Calculated properties

diamond cubic silicon [#227], Te_Si, net spin 0 μB at charge +2 and 1 μB at charge +1
functional: HSE
mass-weighted displacement ΔQ between charge states +2 and +1: 0.40 amu^½ Å
ΔR_max between charge states +2 and +1: 0.03 Å